Relaxed structures from a DFT study of interstitial H near the interface of amorphous La2O3 on amorphous SiO2

They can include metastable forms and reference structures, such as a clean host or a free molecule. Learned potentials proposed many of the starting structures, and made any amorphous part.

A periodic cell (HLa36O124Si35, charge -1), relaxed in r2SCAN:
196
Lattice="11 0 0 0 11 0 0 0 26.0342" pbc="T T T"
La 4.825 10.496 0.189
O 4.636 5.747 0.259
O 0.889 8.213 0.309
La 1.434 0.938 0.464
O 5.806 8.051 0.465
O 7.474 10.742 0.537
O 2.595 3.552 0.652
O 10.021 0.434 0.77
La 8.631 3.135 0.813
O 0.046 3.345 0.866
La 10.237 6.577 0.907
O 2.902 10.18 1.166
La 2.744 7.116 1.394
O 6.226 3.457 1.516
H 7.767 0.788 1.796
O 8.709 4.985 2.294
O 8.05 1.342 2.573
O 0.836 6.148 2.551
O 9.672 8.434 2.573
La 7.239 9.113 2.61
O 5.375 10.526 2.613
La 6.207 5.47 2.693
O 1.264 1.126 2.907
La 2.298 3.887 3.072
O 3.879 5.637 3.125
La 10.135 10.975 3.195
La 5.778 1.798 3.301
O 2.544 8.269 3.394
La 3.002 10.555 3.488
O 6.333 7.548 4.017
La 0.269 7.651 4.232
O 6.736 4.024 4.444
La 9.275 4.252 4.496
O 3.486 2.543 4.574
O 8.274 9.992 4.628
O 9.93 1.861 4.685
O 0.666 10.091 4.83
O 0.748 4.045 4.93
La 4.057 7.448 5.121
La 1.096 1.782 5.518
O 6.131 1.357 5.594
O 9.343 6.264 5.626
O 3.468 9.925 5.852
La 7.673 8.265 6.118
La 8.32 0.951 6.167
La 5.207 3.529 6.224
O 1.654 7.466 6.23
O 3.95 5.503 6.357
La 1.695 5.167 6.928
O 5.514 8.052 6.95
La 1.476 9.679 7.034
O 8.782 3.12 7.394
O 10.633 0.389 7.539
O 1.615 2.756 7.558
O 7.506 10.335 7.598
La 5.047 10.443 7.604
La 8.828 5.639 8.038
O 6.415 4.873 8.104
O 5.131 2.007 8.247
O 8.82 7.901 8.191
O 0.022 5.139 8.598
O 2.851 10.759 8.598
La 4.877 6.531 8.841
La 10.601 2.645 8.927
O 2.959 5.146 8.995
La 9.393 9.954 9.117
La 7.083 2.86 9.206
La 3.122 2.344 9.363
O 4.981 9.015 9.68
O 8.931 1.322 9.993
O 8.629 4.448 10.172
O 0.32 8.972 10.429
La 1.318 5.68 10.526
O 1.162 3.331 10.674
La 2.763 9.701 10.775
O 6.153 6.462 11.047
O 3.137 7.164 11.149
O 2.711 0.993 11.196
O 8.493 9.799 11.337
O 6.513 2.299 11.499
O 4.113 3.648 11.478
La 6.354 8.756 11.486
La 8.028 5.293 12.131
La 8.53 1.089 12.195
Si 5.364 3.065 12.342
O 4.905 10.405 12.384
La 10.33 8.751 12.526
O 10.646 6.219 12.607
La 2.009 2.469 12.653
La 4.282 6.028 12.713
O 10.974 1.366 12.983
O 5.989 4.339 13.119
O 1.899 4.977 13.124
O 1.583 9.59 13.056
O 8.806 3.287 13.252
O 8.216 7.594 13.286
O 4.655 1.975 13.367
Si 4.778 0.363 13.647
Si 0.546 5.571 13.792
O 5.709 7.646 13.798
O 9.515 10.582 14.017
O 3.382 0.101 14.446
Si 10.6 0.696 14.42
Si 7.155 7.697 14.511
Si 2.082 10.122 14.476
O 6.132 0.234 14.579
O 10.735 4.434 14.643
Si 9.453 3.41 14.711
O 0.957 6.758 14.879
O 0.915 0.054 15.168
O 9.966 1.966 15.279
O 3.534 6.298 15.376
O 2.516 8.834 15.379
O 7.351 9.042 15.417
O 7.451 6.48 15.573
O 8.298 3.999 15.713
Si 2.23 7.293 15.713
Si 6.718 10.443 15.872
O 5.649 4.706 16.142
Si 7.25 5.074 16.32
Si 4.246 5.372 16.562
O 7.812 0.345 16.665
O 3.119 4.267 16.934
O 5.473 10.2 16.885
O 2.083 7.238 17.331
O 0.944 2.901 17.678
O 4.491 6.371 17.816
O 7.566 5.127 17.928
Si 8.265 1.111 18.008
O 9.873 1.318 18.076
O 7.533 2.549 18.177
Si 2.358 3.521 18.153
Si 3.334 7.382 18.37
Si 5.17 9.847 18.423
O 3.894 8.874 18.47
O 3.36 2.344 18.613
Si 10.726 2.547 18.695
O 9.727 3.818 18.862
Si 8.103 3.912 18.863
O 6.486 9.129 19.085
O 4.795 0.199 19.235
O 7.856 0.303 19.337
O 1.946 4.533 19.361
Si 3.723 1.272 19.766
O 2.875 6.92 19.822
Si 7.585 9.883 20.021
O 0.352 2.174 20.147
O 2.384 0.495 20.237
O 9.024 9.149 20.222
O 7.605 4.037 20.398
Si 2.5 5.519 20.521
Si 1.049 0.997 21.025
O 4.351 2.131 20.989
O 3.842 4.797 21.051
O 10.975 10.806 21.097
O 0.385 8.228 21.173
Si 10.253 9.381 21.287
O 6.841 10.131 21.426
O 1.474 5.928 21.718
Si 4.357 3.501 21.853
Si 7.423 3.779 21.985
Si 1.359 7.485 22.252
O 2.919 7.997 22.289
O 1.546 1.562 22.449
O 5.845 3.796 22.357
O 8.004 2.334 22.468
O 9.555 9.37 22.728
O 8.095 4.973 22.824
Si 6.308 10.075 22.926
O 4.767 9.631 23.1
O 3.419 3.335 23.158
Si 3.88 8.336 23.535
O 6.361 0.547 23.598
Si 2.33 2.222 23.71
O 0.801 7.831 23.723
O 7.193 9.017 23.764
Si 7.579 1.619 23.883
Si 8.773 8.671 23.93
O 8.996 7.091 23.979
O 4.877 7.173 24.027
Si 8.286 5.655 24.28
O 8.823 0.768 24.493
O 1.202 3.042 24.565
O 3.206 1.334 24.729
O 2.993 8.705 24.843
O 0.933 10.393 24.755
O 7.062 2.689 24.944
Si 1.299 8.875 24.942
O 6.889 5.965 25.054
O 9.204 4.882 25.316
O 9.261 9.26 25.352
Si 5.559 6.803 25.49
La 4.801 3.323 25.76
O 1.151 5.577 25.8
Si 8.913 10.797 25.833
Si 1.194 3.998 25.948

A periodic cell (HLa36O124Si35, charge +1), relaxed in r2SCAN:
196
Lattice="11 0 0 0 11 0 0 0 26.0342" pbc="T T T"
Si 1.387 4.173 0.026
O 4.669 5.802 0.229
La 4.671 10.504 0.204
O 0.81 8.329 0.275
O 5.849 8.135 0.395
O 10.351 0.627 0.587
La 1.772 1.321 0.801
O 2.734 3.674 0.834
La 8.828 3.123 0.876
O 0.173 3.59 0.941
H 8.094 0.396 1.008
O 4.537 1.585 1.012
La 10.312 6.51 1.006
O 2.778 10.245 1.238
La 2.792 7.208 1.429
O 6.481 3.521 1.477
O 7.938 0.622 1.933
O 8.824 5.017 2.383
O 9.72 8.42 2.542
O 0.957 6.21 2.638
O 5.318 10.393 2.588
La 6.335 5.525 2.67
La 7.228 9.1 2.666
O 4.025 5.883 2.987
La 10.189 10.829 3.047
O 1.336 1.164 3.059
La 5.878 1.745 3.082
La 2.508 4.143 3.406
O 2.589 8.3 3.48
La 3.061 10.532 3.652
O 6.385 7.558 4.088
O 3.854 2.422 4.168
La 0.265 7.646 4.317
O 9.721 1.783 4.405
O 6.741 4.125 4.413
La 9.213 4.264 4.624
O 8.298 9.953 4.569
O 0.639 10.071 4.822
O 0.655 3.972 4.973
La 4.04 7.324 5.115
O 6.278 1.427 5.386
La 0.822 1.71 5.512
O 3.534 5.037 5.602
O 9.386 6.328 5.693
O 3.479 9.896 5.919
La 8.331 0.873 6.134
La 5.209 3.407 6.101
La 7.649 8.208 6.156
O 1.694 7.441 6.258
La 1.594 5.13 6.944
O 5.459 7.868 6.998
La 1.489 9.647 7.09
O 8.875 3.136 7.258
O 10.625 0.364 7.42
O 1.587 2.684 7.522
O 7.481 10.252 7.545
La 5.051 10.302 7.71
O 6.371 4.792 8.072
La 8.791 5.615 8.113
O 5.142 1.863 8.153
O 8.741 7.861 8.278
O 2.852 10.693 8.643
O 10.987 5.117 8.686
O 2.999 5.232 8.831
La 10.596 2.657 8.948
La 7.057 2.796 9.146
La 4.942 6.537 9.057
La 9.397 9.914 9.127
La 3.127 2.235 9.308
O 5.026 8.985 9.736
O 8.929 1.28 9.918
O 8.59 4.35 10.172
O 0.342 8.984 10.41
La 1.404 5.641 10.538
O 1.223 3.305 10.627
La 2.78 9.668 10.837
O 6.239 6.479 11.109
O 3.252 7.069 11.144
O 2.726 0.959 11.171
O 8.52 9.803 11.328
O 6.503 2.225 11.433
O 4.139 3.631 11.391
La 6.407 8.773 11.599
La 8.078 5.282 12.147
La 8.568 1.11 12.165
Si 5.373 3.029 12.268
O 4.868 10.368 12.411
La 10.348 8.752 12.541
La 2.045 2.45 12.639
O 10.69 6.217 12.585
La 4.335 5.996 12.814
O 0.011 1.365 12.977
O 6.016 4.293 13.052
O 1.931 4.963 13.111
O 1.604 9.557 13.071
O 4.646 1.964 13.311
O 8.816 3.276 13.259
O 8.242 7.635 13.31
Si 4.764 0.36 13.653
Si 0.578 5.567 13.784
O 5.747 7.64 13.846
O 9.508 10.607 13.978
O 3.361 0.124 14.45
Si 10.61 0.695 14.413
Si 2.088 10.105 14.496
O 6.121 0.24 14.573
O 10.754 4.433 14.62
Si 7.197 7.723 14.558
Si 9.475 3.408 14.718
O 0.99 6.749 14.874
O 0.896 0.013 15.17
O 9.997 1.967 15.275
O 3.549 6.274 15.392
O 2.543 8.822 15.393
O 7.357 9.079 15.452
O 7.524 6.499 15.589
O 8.331 4.007 15.724
Si 2.251 7.28 15.732
Si 6.719 10.489 15.888
O 5.695 4.734 16.124
Si 7.295 5.095 16.333
Si 4.29 5.373 16.585
O 7.806 0.427 16.65
O 5.48 10.272 16.912
O 3.191 4.256 16.995
O 2.115 7.217 17.35
O 0.963 2.958 17.71
O 4.548 6.398 17.812
O 7.598 5.174 17.938
Si 8.262 1.173 18.006
O 9.87 1.377 18.066
O 7.535 2.608 18.225
Si 2.393 3.527 18.201
Si 3.38 7.391 18.372
Si 5.172 9.877 18.439
O 3.901 8.896 18.452
O 3.347 2.321 18.682
Si 10.732 2.587 18.706
O 9.743 3.861 18.905
Si 8.121 3.973 18.894
O 6.493 9.152 19.088
O 4.784 0.19 19.306
O 7.851 0.34 19.319
O 2.017 4.539 19.422
O 2.975 6.928 19.843
Si 3.748 1.288 19.854
Si 7.585 9.927 20.008
O 0.346 2.176 20.151
O 9.033 9.217 20.242
O 2.418 0.551 20.418
O 7.615 4.157 20.427
Si 2.586 5.537 20.553
O 4.454 2.167 21.03
Si 1.034 1.066 21.102
O 0.378 8.274 21.143
O 3.899 4.815 21.15
O 10.979 10.853 21.245
Si 10.246 9.42 21.312
O 6.845 10.176 21.42
O 1.563 6 21.737
Si 4.448 3.515 21.92
Si 7.496 3.886 22.012
Si 1.397 7.562 22.187
O 2.907 8.213 22.231
O 8.102 2.437 22.441
O 1.442 1.734 22.52
O 5.927 3.853 22.459
O 9.546 9.309 22.766
O 8.209 5.071 22.858
Si 6.395 10.084 22.936
O 3.543 3.284 23.246
O 4.813 9.816 23.172
Si 3.828 8.559 23.499
O 6.76 0.455 23.707
O 0.825 7.853 23.677
O 7.144 8.853 23.681
Si 7.899 1.639 23.849
Si 2.333 2.278 23.762
Si 8.72 8.709 23.997
O 4.696 7.342 24.083
O 9.348 0.973 24.218
Si 8.29 5.716 24.345
O 9.05 7.174 24.309
O 0.534 10.373 24.634
O 3.062 1.214 24.707
O 1.361 3.209 24.692
O 2.866 9.059 24.735
O 6.791 6.005 24.891
Si 1.214 8.886 24.892
O 7.349 2.559 25.031
Si 10.096 10.913 25.208
O 9.089 9.607 25.316
O 9.121 4.91 25.43
Si 5.529 6.885 25.438
La 5.001 3.396 25.76
O 1.349 5.746 25.867

A periodic cell (HLa36O124Si35, net moment 1 μB), relaxed in r2SCAN:
196
Lattice="11 0 0 0 11 0 0 0 26.0342" pbc="T T T"
Si 1.331 4.18 0.007
O 4.543 5.773 0.091
O 5.501 8.199 0.206
La 4.605 10.506 0.182
O 0.756 8.322 0.254
O 10.322 0.584 0.593
La 1.739 1.344 0.818
O 2.678 3.704 0.832
La 8.806 3.092 0.867
O 0.135 3.503 0.876
H 8.193 0.388 1.08
O 4.445 1.612 1.078
La 10.204 6.546 1.078
O 2.717 10.236 1.234
La 2.764 7.198 1.395
O 6.459 3.516 1.488
O 7.963 0.636 1.983
O 8.903 4.862 2.445
O 5.31 10.375 2.539
O 9.855 8.481 2.645
La 6.421 5.54 2.674
O 0.957 6.187 2.662
La 7.255 9.068 2.659
O 4.063 5.904 2.944
O 1.371 1.182 3.073
La 5.867 1.719 3.07
La 10.219 10.812 3.086
La 2.565 4.172 3.4
O 2.602 8.288 3.482
La 3.079 10.513 3.625
O 6.398 7.584 4.144
O 3.877 2.441 4.221
La 0.321 7.63 4.339
O 9.797 1.775 4.482
O 6.816 4.153 4.484
La 9.261 4.234 4.649
O 8.348 9.929 4.615
O 0.708 10.098 4.855
O 0.731 3.973 4.996
La 4.094 7.338 5.098
O 6.316 1.412 5.374
La 0.915 1.712 5.5
O 3.598 5.067 5.609
O 9.421 6.329 5.732
O 3.531 9.908 5.915
La 8.364 0.857 6.144
La 5.263 3.409 6.089
La 7.688 8.196 6.16
O 1.755 7.448 6.312
La 1.656 5.13 6.948
O 5.486 7.871 7.025
La 1.539 9.657 7.086
O 8.879 3.104 7.329
O 10.659 0.361 7.478
O 1.644 2.678 7.541
O 7.518 10.252 7.579
La 5.091 10.304 7.706
O 6.411 4.81 8.108
La 8.835 5.617 8.12
O 5.19 1.864 8.166
O 8.752 7.851 8.338
O 0.031 5.102 8.682
O 2.9 10.702 8.656
La 10.64 2.625 8.936
O 3.044 5.201 8.857
La 4.978 6.537 9.043
La 9.427 9.913 9.139
La 7.1 2.804 9.155
La 3.177 2.246 9.311
O 5.055 8.988 9.751
O 8.97 1.281 9.957
O 8.622 4.368 10.2
O 0.371 8.98 10.442
La 1.425 5.632 10.532
O 1.253 3.302 10.64
La 2.811 9.672 10.835
O 6.248 6.481 11.133
O 2.761 0.962 11.183
O 3.259 7.079 11.152
O 4.167 3.642 11.418
O 8.552 9.805 11.355
O 6.533 2.235 11.456
La 6.436 8.776 11.592
La 8.593 1.11 12.181
La 8.102 5.285 12.155
Si 5.403 3.037 12.29
O 4.893 10.371 12.409
La 2.071 2.452 12.637
O 10.702 6.21 12.591
La 10.379 8.752 12.552
La 4.358 6.003 12.8
O 0.034 1.375 12.998
O 6.04 4.298 13.081
O 1.948 4.962 13.123
O 1.633 9.572 13.086
O 4.67 1.966 13.327
O 8.838 3.279 13.279
O 8.264 7.637 13.327
Si 4.794 0.361 13.651
Si 0.594 5.565 13.787
O 5.761 7.658 13.853
O 9.547 10.604 14.011
Si 10.641 0.704 14.433
O 3.407 0.114 14.47
Si 2.119 10.114 14.51
O 6.167 0.241 14.553
O 10.771 4.443 14.642
Si 7.21 7.728 14.563
Si 9.495 3.413 14.735
O 1.003 6.759 14.868
O 0.939 0.036 15.188
O 10.02 1.973 15.298
O 3.563 6.277 15.387
O 2.556 8.826 15.413
O 7.377 9.078 15.47
O 7.522 6.5 15.597
O 8.348 4.012 15.741
Si 2.263 7.281 15.729
Si 6.73 10.49 15.881
O 5.703 4.722 16.131
Si 7.302 5.096 16.339
Si 4.295 5.367 16.577
O 7.799 0.428 16.669
O 5.461 10.28 16.872
O 3.185 4.254 16.977
O 2.118 7.197 17.347
O 0.957 2.943 17.704
O 4.554 6.388 17.808
O 7.602 5.187 17.944
Si 8.246 1.183 18.021
O 9.856 1.369 18.088
O 7.533 2.627 18.222
Si 2.38 3.539 18.189
Si 3.385 7.381 18.364
O 3.892 8.892 18.419
Si 5.152 9.884 18.398
O 3.338 2.347 18.691
Si 10.729 2.584 18.707
O 9.749 3.866 18.893
Si 8.127 3.985 18.898
O 6.48 9.168 19.038
O 4.758 0.196 19.261
O 7.806 0.371 19.339
O 1.984 4.572 19.383
Si 3.733 1.287 19.841
O 2.997 6.927 19.84
Si 7.541 9.94 19.996
O 0.34 2.179 20.154
O 8.99 9.24 20.219
O 2.4 0.546 20.391
O 7.638 4.164 20.432
Si 2.569 5.54 20.538
O 4.453 2.139 21.023
Si 1.022 1.055 21.097
O 3.859 4.775 21.121
O 0.288 8.249 21.115
O 10.964 10.842 21.228
Si 10.194 9.426 21.302
O 6.771 10.148 21.394
O 1.543 6.015 21.71
Si 4.436 3.497 21.906
Si 7.491 3.882 22.018
Si 1.334 7.575 22.157
O 2.803 8.306 22.16
O 8.075 2.421 22.434
O 5.913 3.861 22.419
O 1.441 1.712 22.512
O 9.482 9.332 22.748
O 8.198 5.047 22.883
Si 6.341 10.069 22.921
O 3.544 3.259 23.232
O 4.758 9.817 23.151
Si 3.749 8.565 23.436
O 0.77 7.839 23.65
O 6.726 0.441 23.675
O 7.092 8.841 23.659
Si 7.855 1.629 23.846
Si 2.321 2.277 23.759
O 4.574 7.272 23.898
Si 8.668 8.704 23.983
O 9.306 0.977 24.236
O 9.015 7.171 24.26
Si 8.213 5.74 24.359
O 0.479 10.355 24.598
O 3.037 1.216 24.715
O 1.356 3.239 24.65
O 2.81 9.045 24.697
O 6.691 6.067 24.792
Si 1.161 8.87 24.872
O 7.282 2.546 25.015
Si 10.057 10.896 25.205
Si 5.373 6.882 25.306
O 9.035 9.601 25.301
O 8.995 4.949 25.488
La 4.951 3.397 25.793
O 1.242 5.748 25.869

A periodic cell (HLa36O124Si35, charge +1), relaxed in r2SCAN:
196
Lattice="11 0 0 0 11 0 0 0 26.0342" pbc="T T T"
Si 1.314 3.916 0.072
La 4.857 10.439 0.057
O 5.598 8.101 0.275
O 0.86 8.218 0.272
La 1.297 0.853 0.401
O 7.373 10.768 0.504
O 9.921 0.441 0.772
La 8.693 3.08 0.785
O 0.045 3.272 0.856
O 2.668 3.384 0.866
La 10.271 6.538 0.951
O 2.961 10.341 1.086
La 2.77 7.181 1.325
O 5.924 3.39 1.545
H 7.684 0.836 1.803
O 8.706 4.886 2.282
O 5.323 10.697 2.477
O 8.015 1.374 2.565
O 0.83 6.166 2.641
O 9.573 8.385 2.569
La 6.299 5.48 2.695
La 7.205 9.193 2.679
O 1.141 0.883 2.774
O 3.998 5.851 2.894
La 10.078 10.947 3.199
La 2.496 4.13 3.311
O 2.548 8.301 3.375
La 5.78 1.83 3.472
La 2.949 10.564 3.485
O 6.313 7.576 3.993
O 3.455 2.206 4.245
La 0.223 7.664 4.273
O 6.714 4.105 4.445
La 9.32 4.208 4.51
O 8.161 9.997 4.648
O 9.923 1.817 4.703
O 0.749 3.969 4.928
O 0.615 10.066 4.879
La 4.004 7.399 5.06
La 1.095 1.728 5.51
O 3.619 5.085 5.595
O 9.405 6.224 5.624
O 6.239 1.522 5.67
O 3.472 9.941 5.85
O 1.708 7.447 6.205
La 7.623 8.235 6.167
La 8.394 0.924 6.278
La 5.298 3.642 6.353
La 1.635 5.152 6.912
O 5.438 7.93 6.961
La 1.502 9.651 7.058
O 8.816 3.12 7.417
O 1.621 2.72 7.529
O 10.639 0.366 7.559
O 7.488 10.26 7.597
La 5.048 10.404 7.653
O 6.385 4.881 8.072
La 8.843 5.615 8.07
O 8.853 7.882 8.174
O 5.162 1.979 8.279
O 0.023 5.109 8.649
O 2.878 10.738 8.621
O 3.034 5.249 8.809
La 10.636 2.629 8.956
La 4.929 6.639 9.08
La 9.43 9.906 9.163
La 7.105 2.837 9.269
La 3.141 2.285 9.354
O 5.046 9.04 9.728
O 8.946 1.312 9.987
O 8.589 4.455 10.194
O 0.363 8.965 10.448
La 1.4 5.674 10.518
O 1.236 3.35 10.654
La 2.793 9.71 10.828
O 6.225 6.532 11.123
O 3.257 7.101 11.105
O 2.714 0.988 11.194
O 4.176 3.65 11.423
O 8.553 9.805 11.37
O 6.55 2.256 11.535
La 6.418 8.823 11.612
La 8.598 1.109 12.232
La 8.092 5.321 12.186
Si 5.396 3.064 12.331
O 4.88 10.419 12.411
O 10.695 6.218 12.586
La 10.381 8.755 12.581
La 2.056 2.487 12.669
La 4.345 6.037 12.801
O 0.04 1.384 13.018
O 6.021 4.344 13.102
O 1.956 4.997 13.099
O 1.637 9.595 13.082
O 8.86 3.301 13.267
O 8.258 7.633 13.323
O 4.654 2 13.362
Si 4.792 0.39 13.671
Si 0.6 5.582 13.778
O 5.756 7.68 13.843
O 9.556 10.61 14.024
O 3.405 0.136 14.484
Si 10.648 0.71 14.454
Si 2.125 10.127 14.511
O 6.172 0.257 14.56
O 10.802 4.439 14.631
Si 7.204 7.733 14.562
Si 9.509 3.428 14.731
O 1.008 6.781 14.848
O 0.942 0.036 15.202
O 10.013 1.983 15.303
O 3.57 6.286 15.383
O 2.578 8.833 15.391
O 7.394 9.088 15.444
O 7.502 6.51 15.6
O 8.357 4.04 15.716
Si 2.27 7.293 15.718
Si 6.749 10.491 15.88
O 5.703 4.724 16.147
Si 7.302 5.1 16.342
Si 4.285 5.359 16.575
O 7.839 0.403 16.663
O 3.164 4.24 16.927
O 5.489 10.256 16.872
O 2.107 7.22 17.329
O 0.969 2.882 17.707
O 4.517 6.36 17.827
O 7.629 5.171 17.943
Si 8.281 1.155 18.02
O 9.89 1.327 18.135
O 7.572 2.605 18.171
Si 2.385 3.517 18.152
Si 3.362 7.382 18.364
O 3.913 8.879 18.426
Si 5.179 9.864 18.4
O 3.382 2.353 18.65
Si 10.761 2.55 18.746
O 9.773 3.832 18.913
Si 8.152 3.951 18.877
O 6.498 9.148 19.056
O 4.801 0.194 19.244
O 7.809 0.36 19.336
O 1.968 4.559 19.331
Si 3.749 1.274 19.79
O 2.916 6.936 19.826
Si 7.567 9.928 19.998
O 0.395 2.184 20.203
O 9.016 9.226 20.211
O 2.42 0.505 20.3
O 7.625 4.081 20.405
Si 2.517 5.529 20.498
O 4.407 2.129 21.01
Si 1.086 1.006 21.084
O 3.836 4.788 21.058
O 0.313 8.222 21.15
O 0.006 10.821 21.175
Si 10.229 9.416 21.289
O 6.804 10.156 21.404
O 1.487 5.942 21.691
Si 4.39 3.509 21.846
Si 7.439 3.824 21.981
Si 1.317 7.495 22.194
O 2.834 8.126 22.207
O 5.862 3.856 22.375
O 1.601 1.556 22.524
O 7.995 2.375 22.483
O 9.515 9.376 22.728
O 8.12 4.995 22.846
Si 6.27 10.126 22.893
O 4.716 9.72 23.107
O 3.492 3.326 23.187
Si 3.832 8.39 23.429
O 6.33 0.592 23.585
O 0.783 7.76 23.698
Si 2.426 2.204 23.758
O 4.87 7.212 23.796
O 7.136 9.07 23.762
Si 7.538 1.665 23.878
Si 8.715 8.703 23.926
O 8.924 7.126 24.03
Si 8.245 5.68 24.3
O 8.779 0.826 24.511
O 1.353 3.034 24.673
O 0.918 10.349 24.673
O 3.324 1.339 24.799
O 2.982 8.665 24.8
Si 1.274 8.829 24.879
O 7.009 2.714 24.968
O 6.791 5.946 25.019
Si 5.45 6.843 25.292
O 9.197 9.297 25.348
O 9.14 4.929 25.375
La 4.797 3.529 25.646
Si 8.822 10.815 25.82
O 1.296 5.501 25.991
O 4.451 5.794 26.003

A periodic cell (HLa36O124Si35, net moment 1 μB), relaxed in r2SCAN:
196
Lattice="11 0 0 0 11 0 0 0 26.0342" pbc="T T T"
Si 1.331 4.113 0.036
O 4.492 5.664 0.053
O 0.807 8.291 0.245
La 4.795 10.446 0.234
O 5.559 8.001 0.42
O 10.353 0.576 0.608
La 1.816 1.205 0.757
O 2.665 3.585 0.844
La 8.775 3.048 0.871
O 0.099 3.564 0.94
La 10.313 6.463 1.008
O 4.441 1.529 1.09
O 2.84 10.122 1.253
H 7.64 0.461 1.381
La 2.804 7.252 1.393
O 6.41 3.51 1.476
O 8.019 0.884 2.222
O 8.813 4.98 2.4
O 0.957 6.192 2.638
O 9.757 8.413 2.562
La 6.359 5.53 2.657
La 7.261 9.165 2.697
O 5.339 10.408 2.725
O 4.042 5.877 2.936
O 1.332 1.11 3.004
La 5.814 1.77 3.131
La 10.197 10.862 3.053
La 2.509 4.173 3.362
O 2.577 8.268 3.494
La 3.069 10.502 3.638
O 6.399 7.545 4.085
O 3.724 2.409 4.305
La 0.272 7.654 4.298
O 6.715 4.123 4.413
O 9.833 1.792 4.509
La 9.232 4.236 4.602
O 8.356 9.92 4.642
O 0.673 10.086 4.845
O 0.69 3.992 4.957
La 4.071 7.333 5.096
O 6.289 1.448 5.434
La 0.958 1.728 5.46
O 3.56 5.088 5.612
O 9.378 6.281 5.71
O 3.502 9.881 5.927
La 8.363 0.86 6.138
La 5.196 3.421 6.127
La 7.667 8.185 6.154
O 1.682 7.449 6.279
La 1.601 5.146 6.928
O 5.472 7.865 7.01
La 1.494 9.652 7.076
O 8.843 3.109 7.326
O 10.631 0.358 7.494
O 1.617 2.687 7.517
O 7.492 10.254 7.573
La 5.064 10.304 7.701
O 6.359 4.793 8.086
La 8.796 5.597 8.109
O 5.138 1.863 8.183
O 8.753 7.845 8.291
O 10.988 5.091 8.674
O 2.864 10.699 8.654
O 2.993 5.242 8.837
La 10.612 2.608 8.91
La 4.94 6.537 9.041
La 9.392 9.906 9.133
La 7.064 2.789 9.15
La 3.127 2.213 9.31
O 5.026 8.979 9.744
O 8.938 1.278 9.95
O 8.566 4.369 10.194
O 0.335 8.964 10.441
La 1.386 5.626 10.521
O 1.218 3.293 10.63
La 2.77 9.657 10.831
O 6.211 6.477 11.127
O 2.716 0.944 11.188
O 3.225 7.074 11.153
O 8.512 9.794 11.349
O 4.13 3.626 11.405
O 6.498 2.22 11.451
La 6.396 8.769 11.598
La 8.563 1.104 12.174
La 8.062 5.277 12.154
Si 5.366 3.023 12.28
O 4.852 10.358 12.416
La 10.34 8.742 12.549
La 2.032 2.446 12.633
O 10.663 6.201 12.585
La 4.319 5.991 12.796
O 0 1.365 12.998
O 6.001 4.286 13.07
O 1.91 4.954 13.116
O 1.592 9.564 13.079
O 4.634 1.957 13.321
O 8.801 3.27 13.278
O 8.227 7.627 13.33
Si 4.753 0.353 13.653
Si 0.556 5.558 13.78
O 5.725 7.635 13.858
O 9.505 10.598 14.005
Si 10.602 0.693 14.431
O 3.36 0.115 14.466
Si 2.08 10.106 14.502
O 6.12 0.232 14.563
O 10.735 4.435 14.638
Si 7.174 7.713 14.568
Si 9.461 3.404 14.734
O 0.968 6.753 14.86
O 0.895 0.015 15.187
O 9.988 1.965 15.296
O 3.525 6.261 15.383
O 2.532 8.815 15.394
O 7.335 9.066 15.47
O 7.494 6.489 15.607
O 8.316 4 15.743
Si 2.231 7.273 15.718
Si 6.701 10.483 15.885
O 5.67 4.715 16.131
Si 7.269 5.083 16.344
Si 4.263 5.36 16.577
O 7.786 0.416 16.655
O 5.449 10.285 16.898
O 3.159 4.247 16.989
O 2.086 7.204 17.336
O 0.921 2.96 17.714
O 4.521 6.391 17.801
Si 8.23 1.16 18.015
O 7.561 5.16 17.952
O 9.838 1.364 18.083
O 7.502 2.595 18.227
Si 2.361 3.517 18.195
Si 3.351 7.386 18.354
O 3.87 8.892 18.422
Si 5.14 9.873 18.42
O 3.305 2.296 18.657
Si 10.699 2.58 18.716
O 9.704 3.849 18.92
Si 8.082 3.956 18.909
O 6.461 9.139 19.055
O 4.751 0.178 19.299
O 7.807 0.327 19.324
O 1.999 4.527 19.42
Si 3.705 1.272 19.838
O 2.943 6.928 19.822
Si 7.557 9.896 19.988
O 0.32 2.166 20.156
O 9.012 9.191 20.181
O 2.377 0.526 20.394
O 7.57 4.126 20.438
Si 2.58 5.535 20.541
O 4.394 2.161 21.009
Si 0.998 1.037 21.096
O 3.919 4.828 21.097
O 0.336 8.238 21.105
O 10.943 10.822 21.209
Si 10.207 9.388 21.275
O 6.833 10.099 21.409
O 1.558 5.99 21.727
Si 4.402 3.515 21.895
Si 7.455 3.84 22.027
Si 1.365 7.556 22.162
O 2.859 8.235 22.184
O 8.095 2.404 22.44
O 1.406 1.682 22.519
O 5.883 3.789 22.459
O 9.488 9.28 22.713
O 8.138 5.033 22.874
Si 6.37 10.065 22.928
O 4.786 9.795 23.127
O 3.435 3.341 23.177
Si 3.794 8.548 23.455
O 6.696 0.469 23.644
O 0.785 7.856 23.645
Si 2.299 2.282 23.74
O 7.12 8.872 23.726
Si 7.861 1.61 23.855
O 4.657 7.302 23.98
Si 8.706 8.673 23.976
O 9.01 7.126 24.229
O 9.29 0.917 24.25
Si 8.227 5.692 24.356
O 0.532 10.377 24.641
O 3.119 1.268 24.663
O 1.3 3.158 24.69
O 2.844 9.037 24.697
O 6.742 6.019 24.916
Si 1.196 8.876 24.869
O 7.304 2.568 24.999
Si 10.067 10.869 25.237
O 9.162 9.499 25.296
Si 5.384 6.793 25.379
O 9.057 4.906 25.452
La 4.934 3.303 25.763
O 1.315 5.688 25.873
